Calculated properties

Cr2Ti2WC5 (#166), substitutional Bi impurity at the W site (BiW), 1 in 4 by PET-OMat-S (machine-learned potential) -> energy of substitution 7.75 eV
Cd2SnGePSb3 (P1) by PBEsol -> bulk modulus B 49 GPa
Zr2Pd4ZnAl (#164), neutral Zr antisite on the Al site (ZrAl), 72-atom cell, from the pure elements by MACE-MPA-0 (machine-learned potential) -> formation energy E_f 1.43 eV
SnGe2Se2Te (P3m1), Sb substituting for Ge (site 2 of 4), 1 in 12 by r²SCAN -> lattice parameter a 4.085 Å, cell parameter along the c axis 22.32 Å, average distance from the impurity site to the 6 nearest atoms 3.033 Å, relative change in volume per atom 0.853 %
N2H3I3 (#11) by r2SCAN+rVV10 -> calculated largest eigenvalue gap in the neighborhood of the Fermi level 0.815 eV, calculated energy gap between occupied and unoccupied states 0.815 eV
MnFe2Al3, (101) surface slab, about 8 Å thick ({310} on the underlying cubic axes), with In for the outermost Al by PBEsol+DMFT -> max. long-lived d moment (PM state) 3.065 μB, largest instantaneous d-shell moment m_inst 3.314 μB
Mo2Al (#164), neutral Al antisite on the Mo site (AlMo), 27-atom cell by r²SCAN -> density of electronic states g(E) within roughly 0.4 eV on either side of the Fermi level 0.455 states/eV per atom
Sr6IrRh (#38), neutral C interstitial (C(i)), 24-atom cell by r²SCAN -> density of electronic states g(E) within roughly 0.4 eV on either side of the Fermi level 0.643 states/eV per atom